{"formula": "diamond cubic Si", "sg": "Fd-3m", "case": "S on Si's site next to interstitial N, charge 0, spin 1/2, about Cs symmetry, nucleus: Si with 1 S at 2.34 Å and 3 Si at 2.34 to 2.36 Å, with the most spin, mean of 2 alike", "xc": "DD-PBE0 on HSE06 geometries", "remark": "the cell is far too small for this state; the isotropic part lacks core polarization", "isotropic ²⁹Si hyperfine coupling a [MHz]": -37.9, "axial ²⁹Si hyperfine coupling b (A∥ = a + 2b) [MHz]": -7.68}
{"formula": "4H-SiC", "case": "Cl substitutional on C complexed with a Mg substitutional on Si, 4H polytype, charge 0, spin 1/2, on the hexagonal site of C and the quasi-cubic site of Si, about C1 symmetry, nucleus: Si with 3 C at 1.83 Å, 1 Cl at 2.47 Å and 3 Si at 2.61 to 2.64 Å, with the most spin", "xc": "r2SCAN on HSE06 geometries", "remark": "the isotropic part lacks core polarization", "isotropic ²⁹Si hyperfine coupling a [MHz]": -130, "axial ²⁹Si hyperfine coupling b (A∥ = a + 2b) [MHz]": -46.3}
{"formula": "beta-Si3N4", "case": "Al substitutional on Si complexed with a Si-on-N antisite defect, charge +1, spin 1/2, on the N site with 3 Si at a mean 1.73 Å, about C1 symmetry, nucleus: Si with 3 N at 1.70 to 1.73 Å and 1 Si at 2.21 Å, 2.21 Å from the atom with the most spin", "xc": "r2SCAN on HSE06 geometries", "remark": "this charge is never the stable one; the isotropic part lacks core polarization", "isotropic ²⁹Si hyperfine coupling a [MHz]": -31.5, "axial ²⁹Si hyperfine coupling b (A∥ = a + 2b) [MHz]": -4.19}